Calculated properties

Calculations on a C atom (in C3H6O; bonded to 3 H and C; C-C 1.52 Å) of reacted acetone (inserted into a surface Si-O bond) on F-terminated amorphous SiO2 (4.1 F nm⁻²) (θ = 0.69 nm⁻²) with HSE06 ΔSCF on r2SCAN+rVV10 geometries (remark: its lab check passed, but had no case like this; one small patch, and a learned potential made the glass; the surface is metastable, as it has a lower form; other products may be lower) yield a core-level C 1s binding energy (from the vacuum level of the adsorbate-free surface, calibrated to one measured line) of 290.89 eV.

With HSE06 on r2SCAN geometries, we obtain for a Ga atom (bonded to 4 O; 2.91 Å from the defect) at an O vacancy (charge +2; the missing O was bonded to 1 Ga and 2 Zn; nearest metals Ga at 2.3 Å, Zn at 2.9 Å, Ga at 2.9 Å, Zn at 2.9 Å and Ga at 3.3 Å) in non-crystalline Ga-Zn oxide of metal composition Ga:Zn = 5:1 (remark: such values missed their lab check; a learned potential made the glass) a quadrupole coupling C_Q of ⁷¹Ga of 20.7 MHz.